When the splitting of surface-bound CH3CH2OH into surface-bound CH3CH2O and H on the molybdenum (110) surface already carrying 2.3 cyclopentadienyl ligands per square nanometer (supercell area of 1.75 nm²) is calculated with harmonic transition-state theory on optB88-vdW//rev-vdW-DF2 (remark: the same calculation in rev-vdW-DF2 missed its lab check on clean surfaces' barriers), the log10 k_f(200 °C) in s⁻¹ is 10.8, the log10 k_f(300 °C) in s⁻¹ is 11.2, the log10 k_f(400 °C) in s⁻¹ is 11.5 and the log10 of the reverse rate coefficient in s⁻¹ per surface site at 300 °C, for unit coverages of the reacting species is -3.2.

We ran ωB97X-D3(BJ) on the transition state of the gas-phase protolysis Pt(CH3)(cod)F + HF → Pt(cod)F2 + CH4 (singlet path; cod: 1,5-cyclooctadiene) and found that its interatomic distance R(H-C) of the incipient bond is 1.29 angstrom and its MBO of the forming H–C bond is 0.56.

When chd adsorbed on Ru(0001) precovered with 1.3 cod per nm² (1.59 nm² cell, chd: 1,3-cyclohexadiene, cod: 1,5-cyclooctadiene) is calculated with rev-vdW-DF2 (remark: an adsorbed state may be short-lived), the minimum bond length from adsorbed-species carbon to surface ruthenium is 2.17 angstrom, the minimum bond length from adsorbed-species hydrogen to surface ruthenium is 1.90 angstrom, the maximum C–C bond distance in the adsorbate is 1.53 angstrom and the r(C–H) within the adsorbate is 1.15 angstrom.

We ran r²SCAN+rVV10 on the band of the bend of OH bonded to Si (mixed with the Si-O stretch of OH bonded to Si; motion of the slab's own bonds; the lower in wavenumber of 2 such; one mode per cell) at the reacting site after the step Y-O-H* + HfCl4 → Y-O-HfCl3* + HCl (earlier: YCp3 binds at O-H and loses Cp as CpH, then H2O replaces the grafted group's Cp with OH, releasing CpH (twice)) on α-cristobalite SiO2(101) with 4.9 single silanols per nm² (1.6 nm² cell) (remark: one OH had gained or lost an atom beforehand, which the equation doesn't show; the product may have lower forms; less sure, as it couples to atoms that were held) and found that its weight of the assigned motion in the band is 53 %.

When Ge on Si's site next to P on Si's site in β-Si3N4 in P63/m (net spin 1 μB at charge -2 and 0 μB at charge -3) is calculated with r²SCAN + one-dimensional multiphonon theory with HSE06 coupling (remark: it has rearranged away from the named sites; one charge is never the lowest (negative U); the pair isn't bound at some charges; the repulsion is overstated; such values missed their lab check badly, and real capture can be far faster), the σ_n(T = 300 K) for direct multiphonon capture of an electron at a defect of charge -2 is 5.4e-21 cm².

We ran r²SCAN+rVV10 on a neutral As atom on N's site in bare AlN(0001) with a (2×2) Al adatom reconstruction (cell area 1.00 nm²) (remark: includes a rearrangement of the surface) and found that its mean length of the As atom's bonds to the host (in the second atomic layer) is 2.40 Å and its mean length of the As atom's bonds to the host (in the fourth atomic layer) is 2.34 Å.

We ran harmonic transition-state theory on r²SCAN+rVV10//rev-vdW-DF2 on SiH2I2* → SiH2I* + I* on the Si-terminated TaSi2(10-12) surface with 3.9 N(CH3)2/nm² preadsorbed (supercell area of 1.53 nm²) (remark: the same calculation in rev-vdW-DF2 missed its lab check on clean surfaces' barriers; the layer rearranges into a higher form than its reference, and a lower one may exist; any barrier to entering the layer is left out; only an estimate, as no saddle converged) and found that its log10 of the reactive uptake coefficient at 300 °C, excluding site blocking by the layer is -8.1.

When Si-site P next to antisite C on the Si sublattice in β-SiC (3C polytype, charge +1, Cs symmetry, local vibrational mode: the 3rd highest of 6, mostly of atoms other than the defect's C and P, in a phonon gap) is calculated with r2SCAN, the fractional contribution to the mode's kinetic energy from one C neighbor 1.67 Å from the defect C (top contributor of 2 such neighbors) is 0.19, the E_kin(atom)/E_kin(mode) for C at 1.67 Å from the defect C (smaller ratio of 2 such atoms) is 0.18, the squared amplitude of the mode's normalized mass-weighted eigenvector on one C atom 1.69 Å from the defect's C is 0.10, the higher of the kinetic energy distribution (KED) fractions for the 2 carbon atoms 1.81 Å from the defect's phosphorus is 0.08, the lesser of the fractional contributions to the mode kinetic energy from the 2 C neighbours 1.81 Å away from the P of the defect is 0.06 and the fraction of the mode's kinetic energy on a nearby C atom is 0.04.

When the oxidative attack of H2O2 on the In–P bond of the In(OH)2(H2O)–PH2 cluster model of InP in water (multi-step oxidation in 1 M etchant, no added explicit water molecules) is calculated with LC-ωPBE-D3(BJ)/SMD//B3LYP-D4 (remark: this method missed its lab check; includes the metal's uptake of water; the metal may hold too few waters), the ΔG(separated reactants → reactant complex) at 25 °C is 9.1 kJ mol⁻¹, the G(TS1) − G(separated reactants), 2 H transfers, 25 °C is 95.7 kJ mol⁻¹, the free energy of the first intermediate with respect to the isolated reactants, bond intact and no new non-aqua group on the metal, 25 °C is 34.4 kJ mol⁻¹, the Gibbs energy change from the separated reactants to transition state 2 (formation of the In–O bond accompanied by hydrogen transfer) at 25 °C is 70.1 kJ mol⁻¹, the free energy of intermediate 2, with the bond unbroken and a new non-aqua ligand on the metal centre, relative to the isolated reactants at 25 °C is 35.9 kJ mol⁻¹ and the G_rel(TS3) referenced to separated reactants, P-O bond making, In-P and O-O bond breaking plus H transfer, 25 °C is 144.1 kJ mol⁻¹.

We ran transition-state theory with Eckart tunneling on r²SCAN-D4//ωB97X-D3(BJ) on the gas-phase silylation SiF4 + Si2Cl6 → SiCl3SiF3 + SiCl3F (remark: not checked against measurements) and found that its log10 k at 100 °C (high-pressure limit, k in cm³ molecule⁻¹ s⁻¹) is -55.6, its log10 k at 200 °C (high-pressure limit, k in cm³ molecule⁻¹ s⁻¹) is -46.9, its log10 k at 300 °C (high-pressure limit, k in cm³ molecule⁻¹ s⁻¹) is -41.2 and its log10 k at 400 °C (high-pressure limit, k in cm³ molecule⁻¹ s⁻¹) is -37.1.

We ran r²SCAN+rVV10//rev-vdW-DF2 on the dissociation step *RuH2(PF3) → *RuH2 + *PF3 on the (110) facet of RuAl terminated by both Al and Ru (remark: this method puts whole depositions too far uphill; a ligand is bound by another atom than usual; the energy of spin polarization is rev-vdW-DF2's; the slab's lower magnetic state isn't used) and found that its ΔE of reaction with adsorbates at infinite separation is 0.06 eV.

We ran r2SCAN on a Ga atom (bonded to 5 O; 3.87 Å from the defect) at an O vacancy with one H 3.0 Å away (charge -1; as H on metal; the missing O was bonded to 2 Ga and 2 Zn; the metals nearest to the vacant site are Ga at 1.1 Å, Ga at 1.7 Å, Zn at 2.5 Å, Ga at 3.2 Å and Zn at 3.4 Å) in amorphous ternary oxide containing gallium and zinc in a mole ratio of 2 to 1 (remark: such values missed their lab check; a learned potential made the glass; metals trap two of the electrons; includes a lasting rearrangement of the glass; the sign means little, as η is near 1) and found that its ⁷¹Ga C_Q is 4.7 MHz and its quadrupolar asymmetry parameter η_Q is 0.98.

When an O atom (bonded to 3 Al at 1.77 to 1.80 Å; 2.3 Å from the defect's centre; 2.7 Å into the amorphous Al2O3 from the interface) at an O vacancy (charge 0; 1.7 Å into the amorphous Al2O3 from the interface) in a stack of cation-terminated In0.5Ga0.5As(001)/Al2O3 heterostructure is calculated with PBEsol ΔSCF on HSE06 geometries (remark: atoms' shifts narrowly missed their lab check; one small model of the interface; the alloy is an ordered stand-in; includes a wider rearrangement of the stack; its carriers may lie in a trap of the stack's own), the XPS binding-energy shift of O 1s from the same atom's defect-free value is 1.45 eV, the initial-state component of the O 1s CLS vs. the same atom in the defect-free cell is 1.41 eV and the ΔE_B^final(O 1s), screening term only, vs. the same atom without the defect is 0.04 eV.

When one Al atom on an otherwise adsorbate-free monoclinic ZrO2(-111) slab is calculated with r²SCAN+rVV10 (remark: this method missed its lab check on metal adatoms), the E_ads (vs. isolated atom, negative = bound) is -2.580 eV.

When a loss peak (mostly the O-H stretch of hydrogen-bonded OH bonded to two Hf) in the infrared difference spectrum (after less before, reacting groups only, field normal to the surface, 20 cm-1 line width) of the step O-H* + MoOCl4 → O-MoOCl3* + HCl on hydroxylated m-HfO2(-111) with 2.3 terminal and 2.3 bridging OH groups per nm² (1.3 nm² surface cell) is calculated with r²SCAN+rVV10 (remark: not checked against measurements; other bonds also changed, which the equation doesn't show; the product may have lower forms), the IR intensity loss per cell (equivalent single line of the same peak height) is 75 km/mol.

We ran r2SCAN on an In atom (bonded to 5 O; 2.62 Å from the defect) (the higher in shift of 2 such) at interstitial H (charge +1; as a hydroxyl; nearest metals In at 2.6 Å, In at 2.6 Å, In at 2.6 Å, Zn at 2.7 Å and Zn at 3.0 Å) in a-InGaZnO4 (cooling rate 3 K/ps) (remark: not checked against measurements; a learned potential made the glass; without the cell's charged background, about 0.2 eV higher per unit of positive charge; with the core hole its sign may differ) and found that its initial-state In 1s core-level shift (CLS) from the mean In binding energy in the defect-free film is 0.45 eV and its In 1s binding energy shift without final-state effects, relative to the same atom in the absence of the defect is 0.02 eV.

We ran rev-vdW-DF2//r²SCAN+rVV10 on the reaction Sn* + 4 F* + 3 iPrOH(g) → Sn vacancy + SnF(OiPr)3(g) + 3 HF(g) at a top Sn atom (originally bonded to 5 O and 1 F) on rutile-structured SnO2(110) after surface fluorination to 9.3 F/nm² (1.29 nm² supercell) (remark: r2SCAN+rVV10 missed its lab check on which materials etch; sensitive to the slab's thickness) and found that its overall reaction energy per removed atom is 5.25 eV.

When Mn on Ga's site next to a vacancy of N in wurtzite GaN in P63mc (charge 0, spin 5/2, about Cs symmetry, nucleus: N with 4 Ga at 1.94 to 1.97 Å, 3.16 Å from the atom with the most spin) is calculated with HSE06, the p-projected spin magnetization within the atom's PAW sphere is 0.015 electrons.

When a missing cadmium atom in the cadmium-terminated core of the 30° Shockley partial in cubic CdTe in F-43m, cubic (Burgers vector 1/6⟨112⟩, line along ⟨110⟩, glide plane (111), core structure: glide set, unreconstructed, one defect per 18.5 Å of line) is calculated with r2SCAN, the distance from the dislocation core center to the most stable site, q = -2 is 0.1 angstrom and the Voronoi excess volume, before segregation, of its most favourable core site at charge -2 is 15.4 %.

We ran r2SCAN on Ti interstitial in a-HfO2 (charge state 0, averaged over the lowest-energy site in each cell) (remark: not checked against measurements; a learned potential made the glass; an electronic state is unsure; the glass settled further in some cells) and found that its solution energy relative to bulk Ti is 0.59 eV and its insertion energy relative to an isolated Ti atom is -4.06 eV.

We ran r²SCAN+rVV10 with PBEsol's Born charges and ε∞ on anatase TiO2 with 3 V for Ti and 1 Li for Ti in 16 formula units (lowest arrangement found, stress-free, space group P1, the ideal anatase cell's axes a ≤ b, single domain at 0 K and fixed strain) (remark: this method missed its lab check; the cell is polar, so this may be a frozen ferroelectric's response) and found that its large-signal permittivity along b over ±1 MV/cm is 61.3, its induced polarisation along the b axis at 1 MV/cm, in the stiffer sense is 5.29 μC/cm², its energy storage density at 1 MV/cm along b, in the stiffer direction is 2.49 J/cm³, its b-axis polarization induced by a 1 MV/cm field of the softer polarity is 5.38 μC/cm² and its b-axis energy storage density (ESD) at 1 MV/cm in the softer sense is 2.57 J/cm³.

When the band of the scissor of CH2 bonded to two C (2 modes per cell) at the reacting site after the step Ru(EtCp)2 → C14H17Ru* + H* (Ru(EtCp)2 dissociates at a C-H bond of an ethyl's CH3) on clean Ir(111) (1.0 nm² surface cell) is calculated with rev-vdW-DF2 (remark: such values missed their lab check in r2SCAN+rVV10; the product may have lower forms), the harmonic band position averaged over modes with intensities as weights is 1404 cm^-1.

When an extra Ni atom in organosilicate glass (SiCOH) with CH2 as a quarter of its bridges (charge state +1, averaged over the lowest-energy site in each cell) is calculated with r2SCAN (remark: this method missed its lab check; the glass is a bond-switching model), the nearest-neighbor distance of Ni is 1.86 angstrom.

We ran ωB97M-V//ωB97X-D3(BJ) on the oxidative addition Rh(acac)(g) + GeH4(g) → RhH(GeH3)(acac)(g) (acac: acetylacetonate) (remark: this method missed its lab check on transition metals' reaction enthalpies; a ground state's spin is unsure; a species has a lower, rearranged form; the bond is only partly broken in the product) and found that its reaction enthalpy ΔH_r (298 K) is -136.4 kJ mol⁻¹, its ΔG_rxn (100 °C, 1 bar) is -79.1 kJ mol⁻¹, its ΔG_rxn (200 °C, 1 bar) is -63.2 kJ mol⁻¹, its ΔG_rxn (300 °C, 1 bar) is -47.4 kJ mol⁻¹ and its ΔG_rxn (400 °C, 1 bar) is -31.7 kJ mol⁻¹.

When the alpha-PbO2-type polymorph of TiO2 with 3 phosphorus and 1 lithium co-substituted for titanium in every 16 formula units (stress-free P1 structure, lowest-energy arrangement identified) is calculated with HSE06 on r²SCAN+rVV10 geometries (remark: not checked against measurements; the α-PbO2-type cell is partly reconstructed; the α-PbO2-type cell's phonons weren't tested), the theoretical E_g is 4.27 eV.

When wurtzite AlN co-doped with Be (12.5% of cation sites) and Ge (12.5% of cation sites) (zero stress, single Al36Be6Ge6N48 SQS, lowest-energy unconstrained switching path found, 48 f.u. reversed) is calculated with HSE06 on r²SCAN+rVV10 geometries, the theoretical E_g (at the transition state) is 4.07 eV.

When a Zn atom (bonded to 4 O; 3.97 Å from the defect) at an O vacancy holding one H (charge -1; as H on metal; the missing O was bonded to 4 Zn; nearest metals Zn at 1.7 Å, Zn at 1.8 Å, Zn at 1.9 Å, Zn at 2.1 Å and Zn at 3.2 Å) in amorphous ternary oxide containing indium and zinc in a mole ratio of 1 to 5 is calculated with LAK on r²SCAN geometries (remark: such values missed their lab check; a learned potential made the glass; it may ionize in a larger cell; metals trap two of the electrons, and in HSE06 such forms are almost never as stable as charge +1), the electric quadrupole interaction constant C_Q(⁶⁷Zn) is 21.4 MHz.

When an In atom (bonded to 5 O; 3.69 Å from the defect) at an O vacancy with one H 3.9 Å away (charge -1; as H on metal; the missing O was bonded to 2 In and 1 Zn; the metals nearest to the vacant site are Ga at 1.1 Å, Zn at 1.8 Å, Zn at 2.0 Å, In at 3.3 Å and Zn at 3.4 Å) in amorphous In-Ga-Zn-O (In:Ga:Zn = 3:1:1) is calculated with HSE06 on r²SCAN geometries (remark: such values missed their lab check, which had only other elements; a learned potential made the glass; it may ionize in a larger cell; metals trap two of the electrons, and in HSE06 such forms are almost never as stable as charge +1), the nuclear quadrupole interaction constant C_Q(¹¹⁵In) is -303 MHz.

When the reaction Co(iPr-amd)2* → Co(CH3CH(CH3)NC(CH2)NCH(CH3)CH3)(iPr-amd)* + H* on Si-terminated CoSi2(111) precovered with 0.7 iPr-amd per nm² (1.49 nm² cell, iPr-amd: N,N'-diisopropylacetamidinate) is calculated with r²SCAN+rVV10//rev-vdW-DF2 (remark: the same calculation in rev-vdW-DF2 missed its lab check on clean surfaces' barriers; the barrier may be far too high, as the path may not begin at the reactant's lowest pose; the clean surface was searched harder than the layer; may be bound too weakly, as this method favours another spin; it binds differently on the clean surface), the transition-state energy relative to that on the clean surface, both referenced to the gas phase is 2.12 eV.

When the reaction 1/2 S2(g) → S(surface) on S-adsorbed NiSi(010) (0.9 atoms/nm² on the bare surface, Pnma setting with b shortest) (1.13 nm² supercell) is calculated with RPBE//r²SCAN+rVV10 (remark: not checked against measurements; a rebuilt layer, which a real surface needn't reach; the starting surface has a lower form), the avg. reaction energy, zero to current coverage is -1.93 eV.

We ran r2SCAN on cubic GaSb in F-43m, cubic (under equibiaxial tensile strain in the (110) plane, relaxed along the normal) and found that its ΔV/V_0 at 12% biaxial strain is 20.7 %, its ΔV/V_0 at 14% biaxial strain is 24.3 %, its ΔV/V_0 at 16% biaxial strain is 27.8 % and its ΔV/V_0 at 18% biaxial strain is 31.1 %.

We ran DD-RSH-CAM on O-site As in alpha-Al2O3 (remark: the host's gap may be too wide; this method missed its lab check) and found that its (5+/4+) charge transition level above the VBM is 3.42 eV, its (5+/4+) charge transition level below the CBM is 6.57 eV, its (4+/3+) charge transition level above the VBM is 4.25 eV and its (4+/3+) charge transition level below the CBM is 5.74 eV.